Calculated properties

M-type LuTaO4 (C2/c), Cr substituting for Lu, 1 in 4
functional: PBEsol
substitution energy: 6.04 eV

Ag2SnTe3 (Fdd2), Cl on the Te site (Cl_Te) (site 1 of 3), 1 out of 12
functional: TM
remark: doubtful: it includes the strain energy of another functional's geometry
substitution energy: -0.56 eV